First-principles data

Calculations on CrSbO4 (space group Cmmm) with r2SCAN+U yield a net spin moment of 0.00 μB per atom.
With r2SCAN+rVV10, we obtain for Cd2Zn2TeSe3 (space group C2) a ΔEf of -0.70 eV/atom.